When the aqueous cleavage of the Zr-N bond of Zr(OH)3-NH2 (a cluster model of the oxidised surface of a nitride of Zr) by acid hydrolysis with H3O⁺ (3 further explicit waters, etchant at 1 mol/L, hydrolysis) is calculated with LC-ωPBE-D3(BJ)/SMD//B3LYP-D4 (remark: this method missed its lab check; the metal has fewer neighbors than in many solids, so may react far more easily than its film; the metal may hold too few waters; ωB97M-V's barriers on metals are below measured ones), the Δ‡G at 25 °C (greatest increase from the reactants or any preceding local minimum) is 54.6 kJ mol⁻¹.
We ran DD-PBE0 on HSE06 geometries on the Nb–La complex (Nb_{Zr}–La_{Zr}) in baddeleyite (zirconium dioxide) (charge +1, spin 1/2, about C1 symmetry, nucleus: Zr with 7 O at 2.01 to 2.50 Å, 2.21 Å from the atom with the most spin) (remark: a lower, rearranged state exists; the isotropic part is numerically unsure by about 3 MHz; the isotropic part lacks core polarization) and found that its isotropic ⁹¹Zr HFCC is 15.0 MHz.
We ran PBEsol ΔSCF on r2SCAN+rVV10 geometries on an O atom (bonded to C, and to Hf of the surface) of intact adsorbed HCOOH on hydroxyl-covered m-HfO2(-111) with terminal OH at 2.3/nm², bridging OH at 2.3/nm² and H2O at 2.3/nm² (coverage = 0.76/nm2) (remark: its lab check passed, but had no case like this; at best metastable, as a reacted form is lower) and found that its binding energy Eb of the oxygen 1s level with respect to the vacuum level of the surface without adsorbates (calibrated to one measured line) is 537.39 eV and its O 1s CLS relative to the substrate component is 2.51 eV.
When the reaction SiHOC(CH3)(CHC(CH3)(O))* → acac* + SiH* on Sc/Si-terminated ScSi(010) (axes c < a < b) (acac: acetylacetonate) is calculated with optB88-vdW//rev-vdW-DF2 (remark: not checked against measurements), the reaction energy relative to isolated adsorbed species, without coadsorbate interactions is -0.63 eV.
We ran LAK on r2SCAN geometries on an O atom (bonded to 2 Ga and 2 Zn at 1.86 to 2.10 Å) in amorphous Ga-Zn-O with Ga:Zn = 1:1 (pristine, quenched model 7) (remark: such values missed their lab check; a learned potential made the glass; the sign means little, as η is near 1) and found that its C_Q(¹⁷O) is 2.18 MHz.
We ran r²SCAN on Li on an interstitial site at the Shockley partial with a 90° angle between Burgers vector and dislocation line in cubic silicon [Fd-3m, No. 227] (Burgers vector 1/6⟨112⟩, line along ⟨110⟩, glide plane (111), core structure: glide set, with the double-period reconstruction, one defect per 15.4 Å of line) and found that its Li nearest-neighbour distance at the dislocation core (q = +1) is 2.62 Å, its Löwdin Q(Li), core site, charge state +1 is 0.75 e, its distance from the dislocation core center to the most stable site, q = +1 is 1.9 Å and its excess Voronoi cell volume in the defect-free core at its preferred segregation site (charge state +1) is 3.4 %.
When the gas-phase dissociative electron attachment e⁻ + YCl3(SMe2) → YCl2(SMe2)⁻ (as loosely held pieces) + Cl is calculated with CCSD(T)//ωB97X-D3(BJ) (remark: not checked against measurements; a ground state's spin is unsure), the 0 K thermochemical threshold energy is 4.71 eV.
We ran r²SCAN on Nb on Zr's site next to a vacancy of Zr in rock-salt ZrN [Fm-3m] (in the lowest form on its migration path) (remark: a rival form or path lies close; not checked against measurements) and found that its relaxation volume ΔV_rel is -5.7 Å3.
We ran rev-vdW-DF2//r2SCAN+rVV10 on the reaction O-H* + Sn(iPr)(NMe2)3 → O-Sn(iPr)(NMe2)2* + HNMe2 (first ligand exchange) on hydroxylated α-Al2O3(0001) with 15.3 bridging OH per nm² (1.37 nm² supercell) (remark: not checked against measurements; includes a rearrangement after desorption) and found that its energy cost of releasing the product molecule from the surface into the gas phase is -0.52 eV.
When gaseous ZnMe(dmp) (name: (3-dimethylaminopropyl)(methyl)zinc) is calculated with binary-encounter-Bethe (BEB) theory on G0W0 levels//ωB97X-D3(BJ) (remark: not checked against measurements), the Maxwellian-averaged ionization rate coefficient at an electron temperature of 2 eV is 7e-16 m³/s, the Maxwellian-averaged ionization rate coefficient at an electron temperature of 3 eV is 5.1e-15 m³/s, the Maxwellian-averaged ionization rate coefficient at an electron temperature of 5 eV is 3.1e-14 m³/s and the Maxwellian-averaged ionization rate coefficient at an electron temperature of 10 eV is 1.6e-13 m³/s.
When Ca on Ga's site next to interstitial H in beta-Ga2O3 [C2/m] (charge +1, spin 1/2, on the Ga site with 6 O at a mean 2.00 Å, about C1 symmetry, nucleus: Ga with 6 O at 1.94 to 2.07 Å, 2.07 Å from the atom with the most spin) is calculated with HSE06, the ⁶⁹Ga nuclear quadrupole coupling eQV_zz/h is 16.4 MHz, the asymmetry parameter η is 0.46, the net spin within the atom's Voronoi cell is -0.005 electrons, the integrated s spin density inside the atomic PAW sphere is -0.003 electrons and the p contribution to the site's PAW-sphere spin magnetisation is -0.005 electrons.
When the gas-phase ligand exchange Ru(CH3)Cp(CO)2 + GeH4 → RuHCp(CO)2 + GeH3CH3 is calculated with transition-state theory with Eckart tunneling on PW6B95-D3(BJ)//ωB97X-D3(BJ) (remark: not checked against measurements; part of the path wasn't followed, so the barrier may be higher; a far lower saddle may exist), the common logarithm of the high-pressure limiting rate coefficient in cm³ molecule⁻¹ s⁻¹ at 100 °C is -40.3, the common logarithm of the high-pressure limiting rate coefficient in cm³ molecule⁻¹ s⁻¹ at 200 °C is -34.7, the common logarithm of the high-pressure limiting rate coefficient in cm³ molecule⁻¹ s⁻¹ at 300 °C is -31.0 and the common logarithm of the high-pressure limiting rate coefficient in cm³ molecule⁻¹ s⁻¹ at 400 °C is -28.4.